Simulation summary

tetragonal LiSrGaP<sub>2</sub> (space group I-4m2, #119), -1% uniaxial strain parallel to [110] by DFT (PBEsol) => energy relative to the unstrained cell 0.526 meV/atom, uniaxial stress, positive in tension -0.837 GPa
rhombohedral BeAu<sub>4</sub>O<sub>6</sub> (space group R-3m, #166) by DFT (PBEsol) (remark: doubtful: it includes the strain energy of another functional's geometry) => energy of formation -0.4 eV/atom
trigonal In<sub>3</sub>GaTe<sub>2</sub>Se<sub>2</sub> (space group P3m1, #156), +3% equibiaxial strain in (0001) by PET-OMAD-S+D3(BJ) (machine-learned potential) => volume 30 Å³/atom
orthorhombic HfV<sub>2</sub>Si<sub>2</sub> (space group Pbcm, #57) by DFT (PBE) => largest spin moment on one atom 0.000 μB
rhombohedral ordered Sc<sub>0.5</sub>In<sub>0.5</sub>N (space group R-3m, #166), +0.75% equibiaxial strain in (0001) by DFT (PBEsol) => volume 12 Å³/atom
cubic ordered Si<sub>0.125</sub>Ge<sub>0.875</sub> (space group P-43m, #215) by DFT (r2SCAN) => theoretical smallest direct gap 0.757 eV
tetragonal Li<sub>2</sub>SrNb<sub>2</sub>Se<sub>7</sub> (space group I4/mmm, #139) by DFT (PBEsol) => energy of formation -0.9 eV/atom
tetragonal AlGaB<sub>2</sub>As<sub>4</sub> (space group P-42m, #111) by DFT (PBEsol) (remark: without LO-TO splitting) => top optical phonon 606 cm-1